Calculated properties

[HSE] Sc₂CaO₄ (#64) (remark: or more): hole mass in HSE06, in the heaviest direction = 50 mₑ